DFT results

pristine Ru(0001), reaction Ru(dmbd)(CO)3 → Ru(dmbd)(CO)2* + CO* (Ru(dmbd)(CO)3 = tricarbonyl(2,3-dimethylbutadiene)ruthenium) at a full inhibitor layer of acetic acid (bound by AcOH → C2H3O2* + ½ H2; 7.6 per nm²), A = 1.57 nm², P = 10 Pa / transition-state theory on r²SCAN+rVV10 (remark: not checked against measurements; a surface atom is drawn up, over an unknown barrier; from a constrained structure, not a true saddle; other bonds change too; the inhibitors move aside, over an unknown barrier; the top may be a constrained point on the way into the layer; with estimated vibrations) / log10 of the prefactor of the reaction from the adsorbed state in s⁻¹ (250 °C) 11.7 / log10 of the rate constant of the reaction from the adsorbed state in s⁻¹ (250 °C) -41.1
amorphous SiO2 with 4.1 OH/nm², reaction [C2H3O2]* + MoO2Cl2 → Cl* + [C2H3O2]MoO2Cl at a full inhibitor layer of acetic acid (bound by AcOH + OH* → C2H3O2* + H2O; 3.4 per nm²), less one molecule per cell,, A = 1.45 nm², P = 10 Pa / transition-state theory on r²SCAN+rVV10 (remark: not checked against measurements; one patch of a glass that a learned potential made; the slab has a lower form; with estimated vibrations) / log10 of the prefactor of the reaction from the adsorbed state in s⁻¹ (400 °C) 13.2 / log10 of the rate constant of the reaction from the adsorbed state in s⁻¹ (400 °C) 1.4